| Crystal | Symmetry | System | Method | Result |
|---|---|---|---|---|
| Hf3SiO8 | P-43m | - | an optimally tuned hybrid (PBE-based, with a spin-orbit correction) | computed excess of the least direct gap over the band gap, by the optimally tuned hybrid 0.03 eV |
| TiScCuBSe2 | P3m1 | spin-orbit: if heavy | linear response in r2SCAN | electron-phonon coupling λ 0.35 |
| NiMg7O8 | P4/nmm | - | r2SCAN+U | energy of formation -2.8 eV per atom |
| Ir2Zr2GeTe (112) surface | P-4m2 | - | PBEsol | work function 3.9 eV |
| brannerite-type V2CdO6 | - | - | r2SCAN+U | shear modulus 45.6 GPa |
| Ag8ScAs | Cmcm | - | r2SCAN | bulk modulus 98 GPa |
| MgCd2V2O8 | P21/c | - | HSE06 | computed least direct gap 4.41 eV |
| TiPt2O6 | C2/m | temperature: 300 | r2SCAN+U | lattice thermal conductivity along c at 300 K by the Boltzmann equation in r2SCAN+U 13.89 W/(m K) |
| Al4ZnMgS8 (311) surface | F-43m | - | r2SCAN | surface energy 0.7 J/m² |
| Ti4ScC4O (001) surface | I4/mmm | - | r2SCAN | surface energy 1.4 J/m² |
| Zr2B2N | R-3m | spin-orbit: if heavy | r2SCAN | phonon-limited resistivity at 300 K along the best direction 12.08 μΩ cm; ratio of the highest to the lowest resistivity by direction 1.06; phonon-limited resistivity at 77 K by Ziman's formula in r2SCAN, with any correction for spin-orbit coupling 0.82 μΩ cm; rise of the phonon-limited resistivity with temperature at 300 K in r2SCAN, with any correction for spin-orbit coupling 0.470 % per K; Drude lifetime of the electrons at 300 K in r2SCAN, with any correction for spin-orbit coupling 11.3 fs; plasma energy in r2SCAN, with any correction for spin-orbit coupling 5.88 eV |
| Al6Au5HgMg11LiO24 | P2/m | - | r2SCAN with independent particles and HSE06's gap, at 589 nm | birefringence at 589 nm, if that lies below the direct gap 0.505; refractive index at 589 nm, if that lies below the direct gap 2.44 |